Simulation summary

* rhombohedral Mo4 S1 Se7 [#160], atomically thin sheet, 1 layer: GW (G0W0 from r2SCAN) computed bandgap energy 2.4 eV
* Ta6WMo [I4/mmm]: r2SCAN+SOC density of states N(E) averaged over approximately EF ± 0.2 eV 1.070 states/eV per atom
* trigonal C3 Si1 Ti1 W1 [#156], (11-20) slab, 9.5 Å film: PBEsol surface energy γ 2.1 J/m^2
* Hf3TaAl2C2 [P3m1]: optB88-vdW density of states N(E) averaged over approximately EF ± 0.4 eV 0.323 states/eV per atom
* tetragonal Pt2 Pu1 Si2 [#129], (100) slab, 6.3 Å film: SOGGA (remark: not the ground state) density of states N(E) averaged over approximately EF ± 0.2 eV 2.223 states/eV per atom, spin polarisation in the vicinity of the Fermi level 74.00 %, largest atomic spin magnetic moment 5.313 μB
* triclinic Ag2 Mg13 [#2], In_Ag defect, 1 in 6: r2SCAN density of states N(E) averaged over approximately EF ± 0.4 eV 0.332 states/eV per atom
* trigonal Ag2 Au7 [#162], neutral v_Au defect (next to 2 Ag and 10 Au), 27-atom cell: HSE06 (remark: doubtful) density of states N(E) averaged over approximately EF ± 0.4 eV 0.289 states/eV per atom
* rhombohedral C6 Hf2 Nb1 Ta5 [#160], middle pair: PBEsol density of states N(E) averaged over approximately EF ± 0.4 eV 0.430 states/eV per atom, defect–defect interaction energy (negative if attractive) 0.072 eV
* monoclinic Mo1 Nb1 W1 [#12], (110) slab, 7.8 Å film: HSE06 density of states N(E) averaged over approximately EF ± 0.2 eV 0.622 states/eV per atom
* orthorhombic Br1 Co1 Te1 [#59]: rVV10 mean atomic volume 24 Å³ per atom
* γ-lead tetragermanate, neutral Pb_Ge defect (site 2 of 3), 28-atom cell: r2SCAN average displacement of first-nearest-neighbor atoms away from the defect site 0.280 Å, maximum host-atom displacement Δr_max 0.456 Å
* tetragonal Fe2 Ge1 Mn1 N1 [#140], (100) slab, 5.1 Å film: HSE06 (remark: not the ground state) density of states N(E) averaged over approximately EF ± 0.2 eV 0.266 states/eV per atom, spin polarisation in the vicinity of the Fermi level 35.85 %, largest atomic spin magnetic moment 3.255 μB